Simulation summary

Formula  System  Theory  Remark  Result
wurtzite gallium nitride  Sc at the Ga position adjacent to a N self-interstitial (Sc_{Ga}–N_{i}), in its lowest form at each charge  HSE06  not checked against measurements  change in formation energy at a hydrostatic volume change of -1.5% (charge +1, Fermi level at the valence band top) 327 meV; change in formation energy at a hydrostatic volume change of +1.5% (charge +1, Fermi level at the valence band top) -317 meV; change in formation energy at -2% biaxial strain in the (001) plane (charge +1, Fermi level at the valence band top) 977 meV; change in formation energy at +2% biaxial strain in the (001) plane (charge +1, Fermi level at the valence band top) -808 meV; change in formation energy at -1% strain under uniaxial stress along [100] in the most favourable orientation (charge +1, Fermi level at the valence band top) 139 meV; change in formation energy at +1% strain under uniaxial stress along [100] in the most favourable orientation (charge +1, Fermi level at the valence band top) -159 meV
m-hafnia  S at the O position adjacent to Ta at the Hf position (SO–TaHf), in its lowest form at each charge  HSE06  the supercell may bias an open shell's anisotropy; not checked against measurements  change in formation energy at a hydrostatic volume change of -1.5% (charge -1, Fermi level at the valence band top) 93 meV; change in formation energy at a hydrostatic volume change of +1.5% (charge -1, Fermi level at the valence band top) -98 meV; change in formation energy at -2% biaxial strain in the (001) plane (charge -1, Fermi level at the valence band top) 624 meV; change in formation energy at +2% biaxial strain in the (001) plane (charge -1, Fermi level at the valence band top) -564 meV; change in formation energy at -1% strain under uniaxial stress along [100] (charge -1, Fermi level at the valence band top) 65 meV; change in formation energy at +1% strain under uniaxial stress along [100] (charge -1, Fermi level at the valence band top) -71 meV